Computed values

initially bare β-Si3N4(10-10), after adsorbing 1.5 HBr per nm², 1.32 nm² cell by r2SCAN+rVV10 (remark: a rebuilt layer, which a real surface needn't reach) -> shift of the vacuum level from the unmodified surface (against the potential deep in the slab) -0.45 eV
NH2 adsorbed on a clean 4H-SiC (11-20) slab, non-dissociative adsorption, θ = 0.93 nm⁻² by rev-vdW-DF2//r2SCAN+rVV10 (remark: the same calculation in r2SCAN+rVV10 missed its lab check) -> adsorption energy (negative if bound) -3.39 eV
the reaction WF6* + Si* → WF5* + SiF* on Si-terminated tetragonal WSi2(112) precovered with 14.5 Si per nm², 1.24 nm² cell by rev-vdW-DF2 (remark: the surface itself rearranges; the layer rearranges into a lower form than its reference; the search may have missed a lower arrangement of the layer; DFT didn't follow the whole path) -> W-F distance in the transition state (breaking bond) 2.02 Å, F-Si distance in the transition state (forming bond) 2.19 Å, magnitude of the transition state's imaginary frequency (rigid slab) 109 cm-1, net Bader charge on the adsorbate in the transition state -0.46 e, zero-point correction to the forward barrier 0.00 eV
amorphous InGaZnO4 (cooled at 270 K/ps), O atom (bonded to 3 In; 2.24 Å from the defect) at an O vacancy with one H 4.0 Å away (charge -1; as H on metal; the missing O was bonded to 2 In and 1 Ga; the metals nearest to the vacant site are Zn at 1.7 Å, In at 2.0 Å, In at 2.5 Å, Zn at 3.0 Å and Ga at 3.5 Å) by DFT-r2SCAN (remark: such values missed their lab check; a learned potential made the glass; it may ionize in a larger cell; metals trap two of the electrons, and in HSE06 such forms are almost never as stable as charge +1) -> quadrupole coupling C_Q of ¹⁷O 5.59 MHz, field-gradient asymmetry η 0.25
amorphous SiO2 with 4.1 OH per nm², band of the twist of CH2 bonded to C and N (mixed with the umbrella of CH3 bonded to C; the higher in wavenumber of 2 such; one mode per cell) at the reacting site after the step O-H* + SiMe3(NEt2) → O-SiMe2(NEt2)* + CH4, 1.5 nm² cell by DFT-PBEsol (remark: not checked against measurements; one small patch, and a learned potential made the glass; the product may have lower forms; rough, from few k-points) -> infrared intensity (per cell, summed over both in-plane directions) 0.1 km/mol
wurtzite GaN (space group P63mc), Nb on Ga's site, charge 0, spin 1, about C3v symmetry, nucleus: Ga with 4 N at 1.93 to 1.95 Å, 3.24 Å from the atom with the most spin, mean of 6 alike by PBEsol on HSE06 geometries -> quadrupole coupling eQVzz/h of ⁶⁹Ga -4.63 MHz, net spin on the atom (in its Voronoi cell) 0.015 electrons
N out-diffusion at the Al/Ru-terminated RuAl(110) surface, 1.3 × 10¹⁴ N atoms/cm², migration from the most favorable site 2.15–4.3 Å deep to the most favorable one no deeper than 2.15 Å by r2SCAN+rVV10 on rescaled rev-vdW-DF2 geometries (remark: not checked against measurements; the slab may have a lower magnetic state) -> overall barrier (without zero-point energy) 1.58 eV
reaction Rh(C2H4)2(Cp)* → Rh(C2H4)2* + (Cp)* on Rh(111) precovered with 7.6 CO per nm², 1.57 nm² of surface per periodic cell by r2SCAN+rVV10//rev-vdW-DF2 (remark: the same calculation in rev-vdW-DF2 missed its lab check on clean surfaces' barriers; DFT didn't follow the whole path; the slab's lower magnetic state isn't used) -> activation barrier from the adsorbed reactant 0.66 eV
decomposition of surface-bound CH3CH2CHC to surface-bound CH3CHCHC and hydrogen adatom on Ir(100) by RPBE//rev-vdW-DF2 -> activation barrier from the adsorbed reactant 0.69 eV
gallium monoarsenide, hydrogen in an interstitial position paired with oxygen incorporated on the arsenic sublattice (H(i)–O(As)), charge +1, spin 1/2, about Cs symmetry, nucleus: Ga with 1 H at 2.26 Å and 3 As at 2.43 to 2.45 Å, with the most spin by r2SCAN on HSE06 geometries (remark: this charge is never the stable one; the isotropic part lacks core polarization; in a test radical the isotropic part was over 25% off the all-electron value) -> isotropic ⁶⁹Ga hyperfine coupling a 846 MHz, axial ⁶⁹Ga hyperfine coupling b (A∥ = a + 2b) 96.7 MHz
sixfold-coordinated site on the α-AlF3 (01-12) surface, ligand transfer F* + SiCl(CH3)3 → Cl* + SiF(CH3)3, which hands Cl to a top Al atom (originally bonded to 6 F), simulation cell with a 1.92 nm² cross-section parallel to the surface by ωB97M-V//r2SCAN+rVV10 (remark: not checked against measurements) -> adsorption energy before reaction (negative if bound) -1.13 eV, reaction energy (from the separated reactants to the adsorbed products, before desorption) -0.81 eV, reaction energy (from the separated reactants to the separated products, in the surface's lowest form found) -0.07 eV
reaction HfCp2(NH)* → HfCp(NH)* + (Cp)* on Hf/N-terminated HfN(100) by RPBE//rev-vdW-DF2 (remark: an adsorbate's ring lies on the surface, and has nearly left its metal; the top lies below the separated reactants or products) -> activation barrier from the adsorbed reactant -0.06 eV
rhombohedral LaAlO3 (space group R-3c), Ni on Al's site, in its lowest form at each charge by DD-r2SCAN (remark: rough, as the host's stress is far from linear; not checked against measurements) -> relaxation volume (charge 0) 2.1 Å³
outward migration of nitrogen at the Ru(10-15) stepped surface, nitrogen overlayer of 4.9 atoms/nm² (5 per cell), most loosely bound atom migrating from its most stable interstitial site in the top 2.15 Å to its most stable adsorption site, others left adsorbed by r2SCAN+rVV10 + harmonic transition-state theory on rescaled rev-vdW-DF2 geometries and vibrations (remark: not checked against measurements; a lower route may have been missed) -> log10 of the rate constant in s⁻¹ (200 °C) 8.5, log10 of the rate constant in s⁻¹ (300 °C) 9.3, log10 of the rate constant in s⁻¹ (400 °C) 9.9
amorphous In-Ga-Zn-O (In:Ga:Zn = 2:3:1), O atom (neighbours Ga at 1.91 Å (which has 3 O), Ga at 1.99 Å (5 O), Zn at 2.02 Å (4 O), In at 2.29 Å (5 O); 2.67 Å from the defect) at an O vacancy holding one H (charge -1; as H on metal; the missing O was bonded to 2 In, 1 Ga and 1 Zn; nearest metals In at 2.1 Å, Zn at 2.1 Å, Ga at 2.3 Å, In at 2.9 Å and Ga at 3.4 Å) by LAK ΔSCF on r2SCAN geometries (remark: not checked against measurements; a learned potential made the glass; it may ionize in a larger cell; metals trap two of the electrons, and in HSE06 such forms are almost never as stable as charge +1; without the cell's charged background, about 0.2 eV higher per unit of positive charge) -> core-level O 1s binding-energy shift (relative to its element's mean in the defect-free film) -0.26 eV
N2H4 adsorbed on Mo(110) already carrying 1.8 CH2CHCHCH2 adsorbates per square nanometre, 1.12 nm² of surface per periodic cell by rev-vdW-DF2 (remark: the layer has a lower arrangement that the search missed) -> net Bader charge on the adsorbate -0.01 e, work function change on adsorption -0.74 eV, highest harmonic wavenumber of the adsorbate 3329 cm-1